Calculated properties

We ran DFT (PBE) on KScTi₂O₆ (P4/mmm) (remark: doubtful) and found that its electron effective mass m* is 0.60 m_e.
When ordered MoS₁.₇₅Se₀.₂₅ (Cm) is calculated with r2SCAN+rVV10 (remark: doubtful), the electron effective mass m* is 0.56 m_e.
When Sr₂GeSi₂O₈ (P4bm) is calculated with DFT (PBE), the electron effective mass m* is 0.42 m_e.
We ran DFT (PBEsol) on Sc₂F₃Cl₃ (P6̄m2) (same cell size and shape as Lu₂F₃Cl₃) and found that its electron effective mass m* is 1.57 m_e.
We ran PBE+U on ordered PbZr₀.₅Ti₀.₅O₃ (Pmm2) and found that its electron effective mass m* is 0.33 m_e.
We ran PBE+D3(BJ) on ordered In₀.₇₅Ga₀.₂₅Se₀.₇₅S₀.₂₅ (P3m1) and found that its electron effective mass m* is 0.09 m_e.
When ordered Zn₀.₅Cd₀.₅Ge₀.₅Si₀.₅O₃ (R3) (uniaxial strain ε = +3% along [0001]) is calculated with r2SCAN meta-GGA, the electron effective mass m* is 0.28 m_e.
When Cd₂MgF₆ (P3̄m1) is calculated with DFT (PBEsol), the electron effective mass m* is 0.45 m_e.
We ran DFT (PBEsol) on GeTiO3 (Pm-3m) (remark: doubtful) and found that its electron effective mass m* is 0.27 m_e.
We ran r2SCAN meta-GGA on cubic CsSnBr₃ (-1% equibiaxial strain in (110)) (remark: doubtful: the result may have an error that comes from the set-up or the analysis) and found that its electron effective mass m* is 0.12 m_e.
We ran DFT (PBE) on ordered Sc₀.₅In₀.₅N (R3̄m) (+3% strain along the [0001] axis, no transverse cell relaxation) and found that its electron effective mass m* is 0.20 m_e.
When ordered Ga₀.₅Al₀.₅Sb (Pmc2₁) is calculated with r2SCAN meta-GGA (remark: doubtful), the electron effective mass m* is 0.24 m_e.
We ran rev-vdW-DF2 on β-SnS (Cmcm) and found that its electron effective mass m* is 0.21 m_e. Experiment gives SnS (Pnma) an electron mass of 0.45 m_e (density-of-states, approximate).
We ran DFT (PBEsol) on zinc-blende AlP (F4̄3m) and found that its electron effective mass m* is 0.32 m_e.
When lonsdaleite (C) (+2% biaxial strain in (0001), no Poisson relaxation) is calculated with DFT-LDA, the electron effective mass m* is 0.38 m_e. When unstrained C (diamond, Fd-3m) is measured, the electron mass is 0.386 m_e (single crystal, conductivity, time-resolved cyclotron resonance).
We ran DFT (PBEsol) on In2Ga5AlP8 (P3m1) and found that its electron effective mass m* is 0.17 m_e.
We ran DFT (PBEsol) on Sc₅GaN₆ (C2/m) (same cell size and shape as Sc₅InN₆) (remark: doubtful: the gap is so narrow that the bands may be inverted) and found that its electron effective mass m* is 0.23 m_e.
When Zr3Ge3N8 (R-3m) is calculated with DFT (PBEsol), the electron effective mass m* is 0.54 m_e.
We ran GLLB-SC on LiTlSn₂As₄ (I4̄) (at p = 3 GPa) and found that its electron effective mass m* is 0.04 m_e.
We ran DFT-LDA on Pb₂OF₂ (C2/m) (same cell size and shape as Sn₂OF₂) and found that its electron effective mass m* is 0.54 m_e.
When ordered W₀.₅Mo₀.₅Te₂ (P6̄m2) is calculated with DFT-LDA, the electron effective mass m* is 0.45 m_e.
We ran DFT (PBEsol) on Mg₆SeTe₅ (P3̄m1) and found that its electron effective mass m* is 0.22 m_e.
When an isolated sheet of BiSbSeTe₂ (in-plane ε_xx = ε_yy = -3%) is calculated with r2SCAN+D3(BJ), the electron effective mass m* is 0.12 m_e.
When 4H-SiC (uniaxial strain ε = +3% along [0001]) is calculated with DFT (PBE), the electron effective mass m* is 0.35 m_e. When unstrained SiC (4H, P63mc) is measured, the electron mass is 0.36 m_e (conductivity).
When BaSnS₂ (P2₁/c) (uniaxial strain ε = -1% along [010]) is calculated with DFT (PBEsol), the electron effective mass m* is 0.34 m_e.
We ran LAK on ordered Hf₀.₅Ti₀.₅SiO₄ (Immm) and found that its electron effective mass m* is 0.98 m_e.
We ran DFT (PBE) on GeO₂ (Pccn) (+4.5% equibiaxial strain in (001)) and found that its electron effective mass m* is 0.36 m_e.
We ran DFT-LDA on MgCdSn2O4 (P4mm) and found that its electron effective mass m* is 0.44 m_e.
We ran r2SCAN meta-GGA on Ge₃SnZr₂O₉ (Cmmm) (at p = 12 GPa) and found that its electron effective mass m* is 0.40 m_e.
When ScIn₂GaO₆ (R3) (-1% equibiaxial strain in (0001)) is calculated with r2SCAN meta-GGA, the electron effective mass m* is 0.29 m_e.
When ordered In₀.₂Ga₀.₄Al₀.₄Sb (Imm2) is calculated with PBE+D3(BJ), the electron effective mass m* is 0.03 m_e.
When ordered W₀.₇₅Mo₀.₂₅Se₂ (Imm2) (+1% equibiaxial strain in (001)) is calculated with GFN1-xTB (tight binding) (remark: doubtful), the electron effective mass m* is 0.81 m_e.